We ran HSE06 ΔSCF on r²SCAN+rVV10 geometries on a surface Si atom (bonded to 3 Si, and to Hf of the adsorbate; 0.1 Å above the adsorbate-free surface's top heavy atom) beside the adsorbed product of the step Si-H* + HfI4 → Si-HfI3* + HI on Si(100)-(2×1):H with H–Si–Si–H dimers (adsorbed at a surface density of 0.85 × 10¹⁴ per cm²) (remark: its lab check passed, but had no case like this; the product may have lower forms) and found that its Si 2p3/2 BE (vs. E_vac of the adsorbate-free surface, one-point calibration to experiment) is 103.72 eV and its Si 2p3/2 core-level shift with respect to the substrate line is -0.20 eV.

We ran r²SCAN ΔSCF on r²SCAN+rVV10 geometries on a surface Si atom (bonded to 4 O, and to N of the adsorbate; 1.5 Å below the adsorbate-free surface's top heavy atom) beside intact adsorbed aniline on dried a-SiO₂ slab with a free OH coverage of 1.4 nm⁻² and strained Si exposed at the surface (adsorbed at a surface density of 0.69 × 10¹⁴ per cm²) (remark: its lab check passed, but had no case like this; one small patch, and a learned potential made the glass; the surface is metastable, as it has a lower form) and found that its Si 2p3/2 BE (vs. E_vac of the adsorbate-free surface, one-point calibration to experiment) is 109.24 eV, its Si 2p3/2 core-level shift with respect to the substrate line is 0.43 eV, its initial-state contribution to the Si 2p3/2 core-level shift relative to the substrate peak is 0.74 eV and its Si 2p3/2 XPS shift due to final-state effects, measured from the substrate's own peak is -0.31 eV.